{"formula": "dissociation of BH2N(C(CH3)(NCH3))(CH3)* into Me-amd* and BH2* on Ru(0001)", "case": "Me-amd: N,N'-dimethylacetamidinate", "xc": "r²SCAN+rVV10//rev-vdW-DF2", "remark": "the same calculation in rev-vdW-DF2 missed its lab check", "activation barrier from the adsorbed reactant [eV]": 0.94, "energy of the transition state relative to the gas-phase reactant [eV]": -3.08}
{"formula": "MoOCl4* → MoOCl3* + Cl* on Mo(110) precovered with 14.3 Zn/nm²", "case": "surface cell area 1.12 nm²", "xc": "RPBE//rev-vdW-DF2", "remark": "DFT didn't follow the whole path", "activation barrier from the adsorbed reactant [eV]": 0.52, "energy of the transition state relative to the gas-phase reactant [eV]": -0.49}